First-principles data

crystal; space group; system; method; remark; result
SrBiPO6; P312; -; LMBJ; doubtful; hole mass (harmonic mean over directions) 6.329 m_e
Mo15Ru; Pm-3m; -; PET-OMat-S (machine-learned potential); -; bulk modulus 246 GPa
orthorhombic Ti2Mn2Ir2GaSi; C222; up-up-down magnetic order; hybrid DFT (HSE06); -; net magnetic moment 0.11 μB/atom
CoPt7; Fm-3m; spins alternating (001) planes; DFT (r2SCAN); -; volume 14.9 Å³/atom
hexagonal Ba2TlPCl2; P-6m2; uniaxial strain ε = -1.5% along [1-100]; DFT (PBEsol); without LO-TO splitting; highest zone-center phonon frequency 250 cm-1
monoclinic SbAlBr6; C2/m; -; r²SCAN+D3(BJ); -; calculated smallest direct gap 3.074 eV
orthorhombic Ag2AsOF5; Imm2; biaxially strained by +2% in the (001) plane; hybrid DFT (HSE06); -; "longest distance from F to its first shell of neighbours 1.816 Å; strain normal to the (001) plane -1.728 %"
trigonal CoPt2Cu2; P-3m1; -; EAM (force field); -; bulk modulus 170 GPa
trigonal Ta3Cr2Mo4; P-3m1; uniaxial strain ε = +1.5% along [1-100]; DFT (r2SCAN); -; calculated band gap 0.00 eV
cubic Hf6TlGaN; F-43m; -; hybrid DFT (HSE06); doubtful: it includes the strain energy of another functional's geometry; formation energy -0.49 eV/atom
AuGaS2; I-42d; -; DFT (r2SCAN); -; formation energy -0.45 eV/atom
orthorhombic CrCo2; Cmcm; -; MEAM (force field); -; volume 11.2 Å³/atom